First-principles data

gas-phase dissociation PHMe⁺ → PMe + H⁺
functional: ωB97M-V//ωB97X-D3(BJ)
remark: not checked against measurements
0 K dissociation energy: 8.14 eV

gas-phase dissociation InMe2(SH)⁻ → InMe(SH) + CH3⁻
functional: ωB97M-V//ωB97X-D3(BJ)
remark: not checked against measurements
0 K dissociation energy: 3.26 eV

the gas-phase dissociation Mo(O2CH)⁺ → Mo⁺ + O2CH
functional: ωB97M-V//ωB97X-D3(BJ)
remark: not checked against measurements
0 K dissociation energy: 4.00 eV

gas-phase dissociation MoO2Cl2(NHMe2)⁺ (in loosely held pieces) → MoO2Cl(NHMe2) + Cl⁺
functional: ωB97M-V//ωB97X-D3(BJ)
remark: not checked against measurements
0 K dissociation energy: 7.61 eV

gas-phase dissociation HfMe4⁻ → HfMe3⁻ + CH3
functional: ωB97M-V//ωB97X-D3(BJ)
remark: not checked against measurements; the ion is at best metastable
0 K dissociation energy: 2.85 eV

gas-phase Ni⁻ formation from Ni(CO)⁻ by CO elimination
functional: ωB97M-V//ωB97X-D3(BJ)
remark: not checked against measurements; unsure, as CCSD(T) disagrees; the double hybrid and the other functionals disagree; may be wrong, to judge by measurements
0 K dissociation energy: 0.60 eV

the gas-phase dissociation GeMe2I2⁺ (rearranged) → GeMeI2⁺ + CH3
functional: ωB97M-V//ωB97X-D3(BJ)
remark: not checked against measurements
0 K dissociation energy: 1.70 eV

the gas-phase dissociation InF3(py)⁺ (in loosely held pieces) → InF2(py)⁺ + F, py: pyridine
functional: ωB97M-V//ωB97X-D3(BJ)
remark: not checked against measurements
0 K dissociation energy: 1.27 eV

gas-phase dissociation As(OEt)⁻ → As⁻ + OEt
functional: ωB97M-V//ωB97X-D3(BJ)
remark: not checked against measurements; a structure keeps a stray imaginary mode
0 K dissociation energy: 2.77 eV

gas-phase dissociation SnMe2(CF3)⁻ → SnMe2 + CF3⁻
functional: ωB97M-V//ωB97X-D3(BJ)
remark: not checked against measurements
0 K dissociation energy: 2.29 eV

removal of one neutral SiH3 fragment from the free SiH3SiH⁻ ion to leave SiH⁻
functional: ωB97M-V//ωB97X-D3(BJ)
remark: not checked against measurements
0 K dissociation energy: 3.07 eV

the gas-phase dissociation Si(iPr)F3⁻ → Si(iPr)F2⁻ + F
functional: ωB97M-V//ωB97X-D3(BJ)
remark: not checked against measurements; the ion is at best metastable; a dipole-bound anion wouldn't show in this basis
0 K dissociation energy: 4.36 eV

loss of CH from gas-phase HC3N⁺ to form NCC⁺, parent molecule: cyanoacetylene
functional: ωB97M-V//ωB97X-D3(BJ)
remark: not checked against measurements
0 K dissociation energy: 8.65 eV

gas-phase cleavage of the parent ion WO2S⁺ into the fragment ion WO2⁺ and atomic S
functional: ωB97M-V//ωB97X-D3(BJ)
remark: not checked against measurements
0 K dissociation energy: 3.54 eV

gas-phase dissociation of the weakly bound complex CH2FI⁻ into CH2I and F⁻
functional: ωB97M-V//ωB97X-D3(BJ)
remark: not checked against measurements
0 K dissociation energy: 2.28 eV

gas-phase dissociation InMe2(NHtBu)⁺ → InMe2⁺ + NHtBu
functional: ωB97M-V//ωB97X-D3(BJ)
remark: not checked against measurements
0 K dissociation energy: 1.61 eV

gas-phase reaction GeBr3I⁻ → GeBr2I⁻ + Br
functional: ωB97M-V//ωB97X-D3(BJ)
remark: not checked against measurements
0 K dissociation energy: 1.51 eV

the gas-phase dissociation NbOCl3⁺ → NbOCl2 + Cl⁺
functional: ωB97M-V//ωB97X-D3(BJ)
remark: not checked against measurements
0 K dissociation energy: 5.74 eV

dissociation of gaseous CrO2Cl⁺ into CrOCl and O⁺
functional: ωB97M-V//ωB97X-D3(BJ)
remark: not checked against measurements; the double hybrid and the other functionals disagree; unsure, as CCSD(T) disagrees
0 K dissociation energy: 7.14 eV

gas-phase dissociation SiMe2(NEt2)⁺ → SiMe2 + NEt2⁺ (rearranged)
functional: ωB97M-V//ωB97X-D3(BJ)
remark: not checked against measurements
0 K dissociation energy: 2.64 eV

the gas-phase dissociation MoO(OMe)⁺ → MoO⁺ + OCH3
functional: ωB97M-V//ωB97X-D3(BJ)
remark: not checked against measurements; a ground state's spin is unsure
0 K dissociation energy: 4.38 eV

gas-phase dissociation CoCl2(PMe3)⁻ → CoCl(PMe3) + Cl⁻
functional: ωB97M-V//ωB97X-D3(BJ)
remark: not checked against measurements
0 K dissociation energy: 1.74 eV

gas-phase dissociation InMe3⁻ → InMe2⁻ + CH3
functional: ωB97M-V//ωB97X-D3(BJ)
remark: not checked against measurements
0 K dissociation energy: 1.71 eV

the gas-phase dissociation PCl2⁺ → PCl + Cl⁺
functional: ωB97M-V//ωB97X-D3(BJ)
remark: not checked against measurements
0 K dissociation energy: 7.89 eV